[HSE06 ΔSCF on r2SCAN+rVV10 geometries] pristine monoclinic ZrO2(-111), surface Zr atom (bonded to 6 O, and to O of the adsorbate; 1.3 Å below the adsorbate-free surface's top heavy atom) beside intact adsorbed H2O, surface coverage 0.75 nm⁻² (remark: its lab check passed, but had no case like this; at best metastable, as a reacted form is lower; less sure for a transition metal in a compound): Zr 3d5/2 core-level shift with respect to the substrate line = 0.09 eV